Computed values

Formula; Space group; System; Theory; Remark; Result
ordered Ga1.5Al0.5O3; #2; at T = 600 K; r²SCAN; -; "lattice thermal conductivity 7.3 W/(m K); isotopically pure lattice thermal conductivity 7.3 W/(m K); lattice thermal conductivity in 100 nm grains 5.0 W/(m K); lattice thermal diffusivity 2.0 mm²/s; isochoric heat capacity 3.69 MJ/(m³ K); heat capacity weighted anharmonic linewidth percent of frequency 2.6"
AgMg2InTe4; I-42m; -; r²SCAN and r²SCAN+rVV10; signs depend on the cell's orientation; "electrons' part of the Pockels coefficient (r63) -3.35 pm/V; electrons' part of the Pockels coefficient (r41) -3.45 pm/V"
Ti3NbN4; #221; -; r²SCAN; -; "mean linear thermal expansion (100 K) 3.2 ppm/K; mean linear thermal expansion (200 K) 6.1 ppm/K; mean linear thermal expansion (300 K) 7.7 ppm/K; mean linear thermal expansion (400 K) 8.5 ppm/K; mean linear thermal expansion (500 K) 9.0 ppm/K; mean linear thermal expansion (700 K) 9.5 ppm/K"
LiBeBO3; #2; at T = 600 K; r²SCAN; -; "frequency below which heat is carried (50%) 106 cm-1; frequency below which heat is carried (90%) 337 cm-1"
CaAuSn; #44; -; PBEsol + spin-orbit coupling; -; "plasma energy 3.4 eV; root mean square Fermi speed 0.59 ×10⁶ m/s; states of both spins at Fermi level 0.30 per eV per atom; electron phonon coupling lambda 0.27; transport electron phonon coupling 0.28; phonon energy below which half of the transport coupling lies 8.3 meV"
Na2UF8; #139; electrons as charge carriers; r²SCAN + spin-orbit coupling; The electrons are so heavy that they may hop rather than move in bands, which the calculation assumes; "Seebeck coefficient at 300 K (doping 1e+18 per cm³) -865 μV/K; Seebeck coefficient at 300 K (doping 1e+19 per cm³) -666 μV/K; Seebeck coefficient at 300 K (doping 1e+20 per cm³) -468 μV/K; Seebeck coefficient at 300 K (doping 1e+21 per cm³) -267 μV/K"
YPSe4; P-1; holes; HSE06 + spin-orbit coupling; -; "Seebeck coefficient at 900 K (doping 1e+18 per cm³) 734 μV/K; Seebeck coefficient at 900 K (doping 1e+19 per cm³) 536 μV/K; Seebeck coefficient at 900 K (doping 1e+20 per cm³) 338 μV/K; Seebeck coefficient at 900 K (doping 1e+21 per cm³) 143 μV/K"
Ag2Se; #62; -; r²SCAN; -; nearest neighbours (Ag–Se) 2.66 Å
Ba2MnUO6; Fm-3m; -; r²SCAN+U; "has imaginary modes; without LO-TO splitting"; highest zone-center phonon frequency 705 cm⁻¹
YAl7N8; #8; -; r²SCAN; -; "band gap's slope at 300 K (by vibrations at a fixed lattice) -0.70 meV/K; band gap's zero point shift (by vibrations at a fixed lattice) -459 meV; band gap's shift at 300 K (by vibrations at a fixed lattice) -574 meV"
AgMnSnS4; #74; at T = 600 K; r²SCAN; -; "lattice thermal conductivity within one 100 nm grain (a) 0.96 W/(m K); lattice thermal conductivity within one 100 nm grain (b) 1.1 W/(m K); lattice thermal conductivity within one 100 nm grain (c) 0.75 W/(m K)"
BrCl; Cmcm; -; r²SCAN + spin-orbit coupling; -; undoped carriers of each sign (900 K) 4e+15 per cm³
AuRhS2; #166; holes; r²SCAN + spin-orbit coupling; The undoped crystal's own electrons and holes change the coefficient by 10 μV/K or more up to 10¹⁸ per cm³ at 600 K and up to 10¹⁹ at 900 K, and the second set's often at heavier doping and lower temperature too. Those values, of which some even have their sign reversed, hang on the gap, and on giving electrons and holes the same relaxation time. r2SCAN usually makes a gap too narrow. HSE06 gives these bands a gap of 1.53 eV; "Seebeck coefficient at 900 K (doping 1e+18 per cm³) -142 μV/K; Seebeck coefficient at 900 K (doping 1e+19 per cm³) 488 μV/K; Seebeck coefficient at 900 K (doping 1e+20 per cm³) 391 μV/K; Seebeck coefficient at 900 K (doping 1e+21 per cm³) 197 μV/K"
Sr2CaMoO6; Pmmn; electrons; r²SCAN + spin-orbit coupling; -; "highest power factor over relaxation time (300 K) 16 ×10¹⁰ W/(m K² s); highest power factor over relaxation time (600 K) 39 ×10¹⁰ W/(m K² s); highest power factor over relaxation time (900 K) 51 ×10¹⁰ W/(m K² s)"
MgHgS2; P-4m2; electrons; r²SCAN + spin-orbit coupling; -; "highest power factor over relaxation time (300 K) 1.7 ×10¹⁰ W/(m K² s); highest power factor over relaxation time (600 K) 4.7 ×10¹⁰ W/(m K² s); highest power factor over relaxation time (900 K) 8.5 ×10¹⁰ W/(m K² s)"
Sb2Se2S; #160; electrons as charge carriers; r²SCAN + spin-orbit coupling; The undoped crystal's own electrons and holes change the coefficient by 10 μV/K or more up to 10¹⁸ per cm³ at 600 K and up to 10¹⁹ at 900 K, and the second set's often at heavier doping and lower temperature too. Those values hang on the gap, and on giving electrons and holes the same relaxation time. r2SCAN usually makes a gap too narrow. HSE06 gives these bands a gap of 0.55 eV; "highest power factor over relaxation time (300 K) 10 ×10¹⁰ W/(m K² s); highest power factor over relaxation time (600 K) 33 ×10¹⁰ W/(m K² s); highest power factor over relaxation time (900 K) 59 ×10¹⁰ W/(m K² s)"